[HSE] N_Si at a Si dangling-bond site backed by three Si atoms near the Si(001)/HfO2 interface, 0.7 Å deep in Si, interface 2, bottom Si(001)/HfO2 interface (remark: one site in one model): total spin moment in charge state 0 = 0.00 μ_B, shortest interatomic distance from the N atom to a bonded neighbour, Si, charge state 0 = 1.827 angstrom, IAO atomic charge of N for the defect in charge state 0 = -0.99 e
[r²SCAN] β-Si3N4, mercury atom occupying a silicon lattice site, lowest formation energy configuration for each q (remark: the supercell may bias an open shell's anisotropy; not checked against measurements): biaxial strain coefficient of the formation energy, (001) plane, tensile strain positive, charge state q = 0 = -383 meV/%, lowest slope of formation energy vs. tensile strain among defect orientations, uniaxial stress along [100], charge 0 = -195 meV/%, strain derivative of the defect formation energy for uniaxial stress along [100] (tensile strain positive), charge state 0, maximum over defect orientations = -21 meV/%
[transition-state theory on rev-vdW-DF2//r2SCAN+rVV10] (0001) face of 4H-SiC with one hydrogen atom bonded to every surface silicon atom, etch step (*C)3SiH + HCl(g) → (*C)2SiHCl + *CH (HCl breaking the Si-C back bond), 0.98 nm² surface cell (remark: r2SCAN+rVV10 missed its lab check on barriers; on the hexagonally stacked one of this polytype's two terraces): decadic logarithm of the barrier-crossing frequency per vacant site in s⁻¹ from the gas at 1 Torr and 25 °C = -38.5, decadic logarithm of the barrier-crossing frequency per vacant site in s⁻¹ from the gas at 1 Torr and 250 °C = -20.8, decadic logarithm of the barrier-crossing frequency per vacant site in s⁻¹ from the gas at 1 Torr and 600 °C = -11.3, log10 of the elementary-step rate constant in s⁻¹ from the adsorbed state at T = 25 °C = -32.4
[B2GP-PLYP-D3(BJ)//ωB97X-D3(BJ)] e + SnCl(NH2)3 → NH2 + SnCl(NH2)2+ + 2e (dissociative ionization, gas phase) (remark: not checked against measurements): 0 K thermochemical limit for the reaction = 10.33 eV
[r2SCAN+rVV10] Sc-substituted wurtzite GaN (33.3% cation-site substitution), (0001) film, 0% biaxial strain, Ga32Sc16N48 SQS cell, homogeneous polarization switching via the h-BN-like structure (remark: not checked against measurements): polarization reversal barrier = 319.8 meV per formula unit, total energy change on polarization reversal with the dopant configuration frozen = 0.6 meV per formula unit
[harmonic transition-state theory on rev-vdW-DF2] the reaction CHNH2* → NH2* + CH* on Ru(0001) (remark: this method missed its lab check on barriers): log10(k1/s⁻¹), forward step, T = 200 °C = 5.3, log10(k1/s⁻¹), forward step, T = 300 °C = 6.8, log10(k1/s⁻¹), forward step, T = 400 °C = 7.9, log10 of the reverse reaction rate per site in s⁻¹ at unit coverages and 300 °C = -0.8
[r²SCAN] polar orthorhombic (Pca21) HfO2 with Ba on 3.12% of the cation sites and compensating vacancies on 1.56% of the O sites, (111) film at 0% biaxial strain, one quasi-random Hf31BaO63 cell, uniform polarization reversal through the tetragonal structure (remark: the same calculation in r2SCAN+rVV10 missed its lab check; the tetragonal structure is distorted; real films switch at far lower fields): theoretical intrinsic coercivity from the steepest slope of the polarization-reversal path, forward = 19.0 MV/cm, theoretical intrinsic coercivity from the steepest slope of the polarization-reversal path, backward = 7.3 MV/cm
[r2SCAN + SOC + Boltzmann transport with a constant mean free path] AlB2-type BaGa2 (P6/mmm, hexagonal), r2SCAN-relaxed structure (remark: the same calculation in r2SCAN missed its lab check; the mean Hall coefficient's sign depends on the scattering that is assumed; so anisotropic that a polycrystal's value can lie far from the mean): ordinary RH at 295 K (H ∥ a, low-field limit, negative if electron-like) = -15.9 ×10⁻¹⁰ m³/C, ordinary Hall resistivity per unit field ρH/B at 295 K for weak B along c (negative for electron-like conduction) = 6.36 ×10⁻¹⁰ m³/C, orientation-averaged normal Hall coefficient at 295 K (low field, negative for n-type conduction) = -8.46 ×10⁻¹⁰ m³/C